Formula; Case; Functional; Remark; Isotropic ¹¹⁹Sn hyperfine coupling a [MHz]; Axial ¹¹⁹Sn hyperfine coupling b (A∥ = a + 2b) [MHz]
tetragonal rutile SnO2; complex formed by an indium dopant on a tin site and an antimony dopant on a tin site, charge +1, spin 1/2, about Cs symmetry, nucleus: Sn with 6 O at 2.01 to 2.17 Å, 2.17 Å from the atom with the most spin; DD-PBE0 on HSE06 geometries; the isotropic part lacks core polarization; 102; 5.46